When a neutral vacant Ti site in Ni$_4$TaTi (space group F$\bar{4}$3m) (24-atom host supercell) is calculated with vdW-DF-C09, the density of states within about 0.4 eV of the Fermi level is 1.101 states/eV per atom, the net spin moment of the cell is 0.003 μB and the largest spin moment on one atom is 0.001 μB. We ran MS2 on yttrium hexaboride (space group Pm$\bar{3}$m) and found that its density of states within about 0.4 eV of the Fermi level is 0.119 states/eV per atom. When NbSi2C3 (space group R3) is calculated with PBE, the density of states within about 0.4 eV of the Fermi level is 0.273 states/eV per atom. When Ga substituting for Al in ruthenium monoaluminide (space group R$\bar{3}$m) (-1.5% biaxial strain in the (111) plane, 1/16 doping) is calculated with PBE, the density of states within about 0.4 eV of the Fermi level is 0.712 states/eV per atom. We ran PBE on Sb substituting for Ge in stannite-type Cu$_2$FeGeS$_4$ (1 in every 4 substituted) (remark: not the ground state) and found that its density of states within about 0.4 eV of the Fermi level is 0.376 states/eV per atom, its spin polarisation near the Fermi level is -38.01 %, its net spin moment of the cell is 15.35 μB and its largest spin moment on one atom is 2.970 μB. When Ir substituting for Rh in H$_4$Li$_4$Rh (space group I4/m) (1 in every 4 substituted) is calculated with PBEsol, the density of states within about 0.4 eV of the Fermi level is 0.137 states/eV per atom. We ran r²SCAN on Fe substituting for Cu in Cu$_3$Sn (space group P6$_3$/mmc) (1 in every 18 substituted) and found that its density of states within about 0.4 eV of the Fermi level is 0.286 states/eV per atom, its spin polarisation near the Fermi level is -13.10 %, its net spin moment of the cell is 2.949 μB and its largest spin moment on one atom is 2.744 μB. When Pd5CaSe (space group P4/mmm) is calculated with PBE, the density of states within about 0.4 eV of the Fermi level is 0.368 states/eV per atom. We ran PBE+D3(BJ) on Te substituting for Se in 1T-platinum(IV) selenide (space group P$\bar{3}$m1) (1 in every 18 substituted) and found that its density of states within about 0.4 eV of the Fermi level is 0.273 states/eV per atom. When a neutral vacant W site in NbS$_8$TaW$_2$ (space group Imm2) (24-atom host supercell) is calculated with vdW-DF-C09, the density of states within about 0.4 eV of the Fermi level is 0.515 states/eV per atom. We ran LDA on a neutral Mo vacancy in WMoSi4 (space group Pmmn) (24-atom cell) (remark: doubtful: the average over energy may be far from the value at the Fermi level itself, and can even change the other way) and found that its density of states within about 0.4 eV of the Fermi level is 0.161 states/eV per atom. We ran r²SCAN on B substituting for C (site 2 of 2) in C$_2$GePb$_3$ (space group P3m1) (12.5% B doping) and found that its density of states within about 0.4 eV of the Fermi level is 0.177 states/eV per atom. We ran r²SCAN+D3(BJ) on P substituting for Se (next to 3 Hf) in HfSe$_4$Ta (space group P$\bar{3}$m1) (1 in every 16 substituted) and found that its density of states within about 0.4 eV of the Fermi level is 0.341 states/eV per atom. When Ca$_5$Si$_3$ (space group Fmmm) is calculated with PBEsol (remark: doubtful), the density of states within about 0.4 eV of the Fermi level is 0.425 states/eV per atom. When ScHf3N (space group Cmcm) is calculated with PBE (remark: doubtful: the average over energy may be far from the value at the Fermi level itself, and can even change the other way), the density of states within about 0.4 eV of the Fermi level is 0.668 states/eV per atom. When vanadium substituting for Cr in CCrNW (space group Pmm2) (12.5% V doping) is calculated with r²SCAN, the density of states within about 0.4 eV of the Fermi level is 0.370 states/eV per atom. We ran PBE on a neutral Si vacancy (next to 5 Si, 2 Ta and 3 W) in TaW3Si8 (space group Pmmm) (24-atom cell) and found that its density of states within about 0.4 eV of the Fermi level is 0.355 states/eV per atom. When Hf substituting for Zr in C$_2$Zr$_3$ (space group R$\bar{3}$c) (16.7% Hf doping) is calculated with MS2, the density of states within about 0.4 eV of the Fermi level is 0.547 states/eV per atom. When C$_2$Ge$_3$Si$_3$ (space group R3m) is calculated with LDA, the density of states within about 0.4 eV of the Fermi level is 0.141 states/eV per atom. When Y6GaB2Pb (space group P4/mmm) is calculated with LDA, the density of states within about 0.4 eV of the Fermi level is 0.588 states/eV per atom. When CGe$_5$Si$_6$ (space group Cm) is calculated with r²SCAN, the density of states within about 0.4 eV of the Fermi level is 0.071 states/eV per atom. When Bi substituting for Te (next to 3 Ta) in ScTaSe2Te2 (space group P3m1) (25% Bi) is calculated with optB88-vdW, the density of states within about 0.4 eV of the Fermi level is 0.565 states/eV per atom. We ran PBEsol on Pt (space group Fm-3m) and found that its density of states within about 0.4 eV of the Fermi level is 1.474 states/eV per atom. We ran PBE on Pd substituting for Au in AgAu$_4$Y (space group F$\bar{4}$3m) (1 in every 16 substituted) and found that its density of states within about 0.4 eV of the Fermi level is 0.446 states/eV per atom. When Sb substituting for Nb in NbTe$_4$W (space group P$\bar{6}$m2) (1 in every 4 substituted) is calculated with rev-vdW-DF2, the density of states within about 0.4 eV of the Fermi level is 0.325 states/eV per atom. When Pt$_3$S$_2$Se$_4$ (space group C2/m) is calculated with rev-vdW-DF2 (remark: doubtful: the average over energy may be far from the value at the Fermi level itself, and can even change the other way), the density of states within about 0.4 eV of the Fermi level is 0.211 states/eV per atom. When Bi substituting for Te (next to 3 Zr) in SnTe$_4$Zr (space group P$\bar{3}$m1) (6.25% Bi doping) is calculated with rev-vdW-DF2, the density of states within about 0.4 eV of the Fermi level is 0.505 states/eV per atom. When C$_3$Ta$_2$V (space group I4/mmm) is calculated with LAK, the density of states within about 0.4 eV of the Fermi level is 0.385 states/eV per atom. When NbTe$_6$V$_2$ (space group C2/m) is calculated with r²SCAN, the density of states within about 0.4 eV of the Fermi level is 0.478 states/eV per atom. We ran PBEsol on CoNiAl2 (space group Pmma) and found that its density of states within about 0.4 eV of the Fermi level is 0.542 states/eV per atom. We ran r²SCAN on a neutral vacant C site in C$_2$NbTi (space group R$\bar{3}$m) (28-atom host supercell) and found that its density of states within about 0.4 eV of the Fermi level is 0.277 states/eV per atom. We ran LAK on Cu substituting for Fe in Fe$_2$Lu (space group Fd$\bar{3}$m) (1 in every 16 substituted) and found that its density of states within about 0.4 eV of the Fermi level is 0.491 states/eV per atom, its spin polarisation near the Fermi level is -44.78 %, its net spin moment of the cell is 26.93 μB and its largest spin moment on one atom is 2.500 μB.